DFT results

Q: What does PET-OMAD-S (machine-learned potential) give for ordered Mg$_{0.5}$Hg$_{0.5}$Te$_{0.25}$Se$_{0.75}$ (Pm, #6)?
A: The polycrystalline transverse sound velocity is 1.480 km s⁻¹ and the elastic-constant Debye temperature T$_{D}$ is 161.7 K.

Task: estimate the MACE-MPA-0 (machine-learned potential) result for Ti$_{4}$Cu$_{3}$PtAl$_{8}$ (I4/mmm, #139) (remark: doubtful: it relaxed to a cell whose proportions differ from the given one's by over 8%).
Answer: polycrystalline transverse sound velocity 3.414 km s⁻¹ and elastic-constant Debye temperature T$_{D}$ 462.6 K

Q: What does r2SCAN give for Lu$_{3}$ScGe$_{4}$ (Cm, #8)?
A: The polycrystalline transverse sound velocity is 2.652 km s⁻¹ and the elastic-constant Debye temperature T$_{D}$ is 319.5 K.

Q: What does PBEsol give for ordered BaMgSi$_{0.75}$Ge$_{0.25}$ (Pm, #6)?
A: The polycrystalline transverse sound velocity is 2.450 km s⁻¹ and the elastic-constant Debye temperature T$_{D}$ is 269.3 K.

Q: What does PBEsol give for Rb$_{2}$AgCl$_{7}$ (C2/m, #12)?
A: The polycrystalline transverse sound velocity is 1.240 km s⁻¹ and the elastic-constant Debye temperature T$_{D}$ is 134.4 K.

Task: estimate the r2SCAN result for ordered Ta$_{0.75}$Nb$_{0.25}$NiSi (Pm, #6).
Answer: polycrystalline transverse sound velocity 3.225 km s⁻¹ and elastic-constant Debye temperature T$_{D}$ 453.1 K

Task: estimate the MACE-MPA-0 (machine-learned potential) result for Ca$_{3}$EuGe$_{2}$As$_{4}$ (Cm, #8).
Answer: polycrystalline transverse sound velocity 2.138 km s⁻¹ and elastic-constant Debye temperature T$_{D}$ 243.1 K

Q: What does PBEsol give for Rh4CoGa5 (P4/mmm)?
A: The polycrystalline transverse sound velocity is 2.784 km s⁻¹ and the elastic-constant Debye temperature T$_{D}$ is 394.8 K.

Task: estimate the r2SCAN result for Ba$_{3}$La$_{3}$As$_{2}$PSe$_{3}$ (Cm, #8).
Answer: polycrystalline transverse sound velocity 2.434 km s⁻¹ and elastic-constant Debye temperature T$_{D}$ 251.3 K

Task: estimate the EAM (force field) result for Fe$_{3}$Ni$_{2}$Pt$_{4}$ (Imm2, #44).
Answer: polycrystalline transverse sound velocity 1.816 km s⁻¹ and elastic-constant Debye temperature T$_{D}$ 263.1 K

Task: estimate the PET-OMat-S (machine-learned potential) result for Ti$_{3}$Rh$_{3}$Pt$_{3}$CuPd$_{2}$ (P$\bar{1}$, #2).
Answer: polycrystalline transverse sound velocity 2.894 km s⁻¹ and elastic-constant Debye temperature T$_{D}$ 392.9 K

Q: What does PBEsol give for Ti2Nb2MoNi (P4mm)?
A: The polycrystalline transverse sound velocity is 2.211 km s⁻¹ and the elastic-constant Debye temperature T$_{D}$ is 299.2 K.

Task: estimate the LDA result for Ta$_{2}$VN$_{3}$ (R32, #155).
Answer: polycrystalline transverse sound velocity 4.504 km s⁻¹ and elastic-constant Debye temperature T$_{D}$ 694.4 K

Task: estimate the Stillinger-Weber (force field) result for ordered Hg$_{0.75}$Cd$_{0.25}$Se$_{0.125}$S$_{0.375}$Te$_{0.5}$ (Pm, #6).
Answer: polycrystalline transverse sound velocity 1.569 km s⁻¹ and elastic-constant Debye temperature T$_{D}$ 169.6 K

Q: What does PBEsol give for Mo$_{2}$Ru$_{3}$Ni (P$\bar{6}$m2, #187)?
A: The polycrystalline transverse sound velocity is 3.238 km s⁻¹ and the elastic-constant Debye temperature T$_{D}$ is 452.1 K.

Q: What does PBEsol give for Sn$_{2}$OFBr (Cmme, #67)?
A: The polycrystalline transverse sound velocity is 1.716 km s⁻¹ and the elastic-constant Debye temperature T$_{D}$ is 211.8 K.

Q: What does PBEsol give for Mg2Hf3ZrIn2 (Fmmm)?
A: The polycrystalline transverse sound velocity is 2.222 km s⁻¹ and the elastic-constant Debye temperature T$_{D}$ is 268.4 K.

Q: What does PET-OMat-S (machine-learned potential) give for ordered Ni$_{3}$Sn$_{0.5}$Ge$_{0.5}$Se$_{4}$ (Imm2, #44)?
A: The polycrystalline transverse sound velocity is 1.396 km s⁻¹ and the elastic-constant Debye temperature T$_{D}$ is 171.0 K.

Task: estimate the PET-OMAD-S+D3(BJ) (machine-learned potential) result for Be4Si3CN8 (C2).
Answer: polycrystalline transverse sound velocity 7.544 km s⁻¹ and elastic-constant Debye temperature T$_{D}$ 1257 K

Q: What does PET-OMat-S (machine-learned potential) give for Lu$_{5}$ScHf$_{2}$N$_{8}$ (Immm, #71)?
A: The polycrystalline transverse sound velocity is 3.662 km s⁻¹ and the elastic-constant Debye temperature T$_{D}$ is 516.4 K.

Q: What does r2SCAN give for La$_{2}$YIn$_{3}$Se$_{6}$ (C2/m, #12)?
A: The polycrystalline transverse sound velocity is 1.940 km s⁻¹ and the elastic-constant Debye temperature T$_{D}$ is 205.2 K.

Task: estimate the MACE-MPA-0 (machine-learned potential) result for YLu$_{3}$Sc$_{4}$In$_{2}$N$_{10}$ (C2, #5).
Answer: polycrystalline transverse sound velocity 4.164 km s⁻¹ and elastic-constant Debye temperature T$_{D}$ 588.9 K

Task: estimate the PBEsol result for SrPO3F (P21/c).
Answer: polycrystalline transverse sound velocity 2.837 km s⁻¹ and elastic-constant Debye temperature T$_{D}$ 393.8 K

Q: What does PBEsol give for NaZnCdInS$_{4}$ (Cm, #8)?
A: The polycrystalline transverse sound velocity is 1.771 km s⁻¹ and the elastic-constant Debye temperature T$_{D}$ is 207.0 K.

Task: estimate the PET-MAD-S 1.6 (machine-learned potential) result for ordered HgAl$_{1.5}$Ga$_{0.5}$Se$_{2}$ (Cm, #8).
Answer: polycrystalline transverse sound velocity 1.408 km s⁻¹ and elastic-constant Debye temperature T$_{D}$ 153.9 K

Q: What does MACE-MPA-0 (machine-learned potential) give for NaMg$_{2}$AlSeS$_{3}$ (Cm, #8)?
A: The polycrystalline transverse sound velocity is 2.449 km s⁻¹ and the elastic-constant Debye temperature T$_{D}$ is 284.2 K.

Q: What does PET-MAD-S 1.6 (machine-learned potential) give for BaZn$_{2}$Al$_{2}$Ga$_{3}$ (Cm, #8)?
A: The polycrystalline transverse sound velocity is 2.305 km s⁻¹ and the elastic-constant Debye temperature T$_{D}$ is 281.9 K.

Q: What does PET-OMat-S (machine-learned potential) give for LuPd$_{2}$Au$_{2}$ (C2/m, #12)?
A: The polycrystalline transverse sound velocity is 1.603 km s⁻¹ and the elastic-constant Debye temperature T$_{D}$ is 205.7 K.

Q: What does r2SCAN give for Rb2Li4Ac2BiSb3 (Cm)?
A: The polycrystalline transverse sound velocity is 1.958 km s⁻¹ and the elastic-constant Debye temperature T$_{D}$ is 201.0 K.

Task: estimate the PET-MAD-S 1.6 (machine-learned potential) result for ordered FrNa$_{0.75}$Li$_{0.25}$Te (I$\bar{4}$2m, #121).
Answer: polycrystalline transverse sound velocity 1.094 km s⁻¹ and elastic-constant Debye temperature T$_{D}$ 106.2 K

Q: What does MACE-MPA-0 (machine-learned potential) give for Hf$_{5}$Nb$_{3}$In$_{4}$ (Cm, #8) (remark: doubtful: it relaxed to a cell whose proportions differ from the given one's by over 8%)?
A: The polycrystalline transverse sound velocity is 1.740 km s⁻¹ and the elastic-constant Debye temperature T$_{D}$ is 212.5 K.

Q: What does r2SCAN give for Rh$_{2}$Ag$_{3}$AuZn$_{6}$ (I4mm, #107)?
A: The polycrystalline transverse sound velocity is 2.062 km s⁻¹ and the elastic-constant Debye temperature T$_{D}$ is 280.9 K.